Computed values

Hg$_3$Ru$_2$Y in P6/mmm by r2SCAN -> net spin moment 0.4 μB per atom
KScTe2 in P63/mmc by r2SCAN -> lowest q = 0 optical phonon frequency ν$_{opt}$ (minus sign if imaginary) 31.59 cm-1
GaAuSr in Pnma by SevenNet-l3i5 (machine-learned potential) -> heat of formation -0.7 eV/atom
Ga$_2$ZnS$_2$TeSe in P1, uniaxial [001] strain of +1.6% by r2SCAN -> atomic volume 24 Å³ per atom
Sc$_6$Lu$_2$SbAs$_7$ in Imm2, uniaxial [010] strain of +2% by PBEsol -> strain energy 4.259 meV atom⁻¹, uniaxial stress (+ tensile, − compressive) 3.372 GPa
C8H12S4 in P-1 by rVV10 (remark: doubtful) -> directional harmonic mean hole mass ⟨1/m$_h$*⟩⁻¹ 1.995 m_0
Ga$_4$NP$_2$As in P3m1, P3m1 configuration, 30% heteroatomic pairs by PBEsol -> atomic volume 18 Å³ per atom
Al$_3$Cu$_6$NbTi$_2$ in P4/mmm by r2SCAN (remark: doubtful) -> atomic volume 14 Å³ per atom
AgCoTa$_2$ in Pmm2 by PBEsol -> near-Fermi-level density of states (DOS, window half-width ≈ 0.2 eV) 1.025 states/eV per atom, average electron speed at the Fermi level 2.621 10⁵ m/s, spin polarization near E$_F$ -1.46 %, largest local spin magnetic moment μ$_{spin}$ 0.146 μB
B2 TiNi in Pm$\bar{3}$m by r2SCAN (remark: doubtful: two programs disagree under PBEsol) -> index of refraction n for 589 nm light 3.171, extinction coefficient κ (λ = 193 nm) 1.965
SnHfSe$_2$Te$_2$ in P3m1 by r2SCAN+D3(BJ) -> unit cell dimension a 3.905 angstrom, cell parameter along the c axis 26.05 angstrom, volumetric mass density 6.857 g/cm³, average nearest-neighbor distance 2.788 angstrom, shortest Hf–neighbor distance in the first coordination shell 2.695 angstrom, longest Hf–neighbour distance in the first coordination sphere 2.867 angstrom
D022 Pd$_3$Ta, at a pressure of 10 GPa by PBEsol -> near-Fermi-level density of states (DOS, window half-width ≈ 0.2 eV) 0.342 states/eV per atom, average electron speed at the Fermi level 5.462 10⁵ m/s
Ni$_4$CoPt in Pmmm by SCAN+rVV10 -> net spin moment 0.9 μB per atom
CuBiBaTe$_3$ in Cmcm by PBEsol -> electron effective mass m* 0.16 m_0
MoPb$_3$O$_6$ in C2/m by HSE06 -> heat of formation -1.4 eV/atom
I$_2$Br in C2, uniaxial [100] strain of +0.5% by PBEsol+D3(BJ) -> electron effective mass m* 0.71 m_0
NTe in Cmcm, initial space group P21/c by HSE06 (remark: doubtful: it includes the strain energy of another functional's geometry) -> heat of formation 1.0 eV/atom
Co$_3$Si in Cmcm by r2SCAN -> near-Fermi-level density of states (DOS, window half-width ≈ 0.2 eV) 0.474 states/eV per atom, spin polarization near E$_F$ -9.47 %, G$_{VRH}$ 111.0 GPa, E$_{VRH}$ 286.7 GPa, largest local spin magnetic moment μ$_{spin}$ 1.927 μB, ν (Hill average) 0.291
SnIn$_2$SrO$_6$ in R$\bar{3}$, (0001)-plane biaxial strain: +0.5% by SevenNet-l3i5 (machine-learned potential) -> strain energy 0.639 meV atom⁻¹, avg. in-plane stress (+ = tension) 1.255 GPa
Bi$_2$Ge$_2$O$_7$ in Fd$\bar{3}$m, uniaxial [001] strain of +1.2% by PBEsol -> atomic volume 12 Å³ per atom
BAl3N2As2 in Cmm2 by vdW-DF-cx -> atomic volume 14 Å³ per atom
TiCr2Pt9 in P4/mmm by LDA -> net spin moment 0.5 μB per atom
LaSO in Cmce, (010)-plane biaxial strain: -3.6% by PBEsol -> strain energy 27.93 meV atom⁻¹, avg. in-plane stress (+ = tension) -6.725 GPa
BiAgTe$_2$ in R$\bar{3}$m, initial space group P$\bar{3}$m1 by LDA -> heat of formation -0.1 eV/atom